DFT results

Task: estimate the r2SCAN result for La3LuSe4F4 in Imm2.
Answer: heat of formation -3.20 eV atom⁻¹

Task: estimate the HSE06 result for CoNbTi4 in P4/mmm (+2.25% shear strain between [001] and [100]).
Answer: magnetic moment per atom 0.17 μB per atom

Task: estimate the PBEsol result for VRuSi in P63/mmc.
Answer: density of states N(E) averaged over approximately E_F ± 0.2 eV 0.686 states/eV per atom

Task: estimate the r2SCAN result for BiGa2Sr in P4/mmm.
Answer: average volume per atom 26.4 Å3/atom

Q: What does r2SCAN give for NaLaS2 in R3m?
A: The theoretical minimum direct band gap is 3.111 eV.

Task: estimate the MACE-MPA-0 (machine-learned potential) result for Ga5N2As3 in R3m (at 12 GPa).
Answer: average volume per atom 16.4 Å3/atom

Task: estimate the r2SCAN result for AlInCu2S4 in I-42m (remark: doubtful).
Answer: κ_L,c(300 K) 6.958 W/(m K)

Q: What does MACE-MPA-0 (machine-learned potential) give for AuBO2 in C2/m (on the lattice of AgBO2) (remark: without LO-TO splitting)?
A: The highest optical phonon frequency at Γ is 1071 cm⁻¹.

Q: What does rVV10 give for SnSiGe2S4Se4 in C2/m?
A: The mean nearest-neighbour (NN) distance of tin for a coordination number of 6 is 2.607 Å and the mean nearest-neighbour (NN) distance of silicon for a coordination number of 6 is 2.412 Å.

Task: estimate the optB86b-vdW result for MoZrHfN3 in P-6m2 (remark: doubtful: it includes the strain energy of another functional's geometry).
Answer: heat of formation -1.34 eV atom⁻¹

Q: What does PBEsol give for MnLaBaO4 in I4mm?
A: The c13 is 103.0 GPa, the c33 is 147.2 GPa, the c44 is 61.64 GPa, the largest local spin magnetic moment μ_spin is 3.258 μ_B, the polycrystalline Poisson's ratio ν (Hill average) is 0.310 and the polycrystalline longitudinal elastic wave velocity v_l is 5.454 km s⁻¹.

Q: What does PBEsol give for TiRuPtCu in Pmmm?
A: The density of states N(E) averaged over approximately E_F ± 0.2 eV is 0.941 states/eV per atom, the average Fermi velocity is 2.606 10⁵ m/s, the Hill-averaged shear modulus G_H is 98.91 GPa, the E_Hill is 260.4 GPa, the isotropically averaged Drude plasma energy is 4.189 eV and the orientationally averaged ρλ figure of merit is 9.589 10⁻¹⁶ Ω m².

Q: What does HSE06 give for GaPdO2 in R-3m?
A: The lowest Γ-point phonon frequency excluding acoustic modes (imaginary reported as negative) is 145.1 cm⁻¹.

Task: estimate the HSE06+D3(BJ) result for TeSe2 in C2 (remark: without LO-TO splitting).
Answer: highest optical phonon frequency at Γ 213 cm⁻¹

Task: estimate the optPBE-vdW result for Nb3B4 in Immm (+1.5% shear strain between [010] and [001]).
Answer: density of states N(E) averaged over approximately E_F ± 0.2 eV 0.314 states/eV per atom, E_strained − E_unstrained 1.642 meV/atom and shear stress 3.301 GPa

Q: What does rVV10 give for LuSBr in Pmmn?
A: The average volume per atom is 28.0 Å3/atom.